DFT results

1. MgSc2ZrO6 (magnesium scandium zirconium oxide) (space group R3): hybrid DFT (HSE06) theoretical E_g (direct) 6.22 eV
2. Zr3I4Br2 (space group P31m): DFT (r2SCAN) ρ_calc 5.23 g/cc, decomposition energy (negative if stable) 79 meV atom⁻¹, cohesive energy per atom 3.87 eV per atom
3. arsenic (space group R-3m): r²SCAN+rVV10 formation energy from the elements 0.01 eV per atom [experiment: As (γ yellow): formation enthalpy = 3.53 kcal/mol, or 0.153 eV/atom (298 K)]
4. Mn3Si6O16 (space group P-1): r²SCAN+U+rVV10 modulus of rigidity 32 GPa, tensile modulus 82 GPa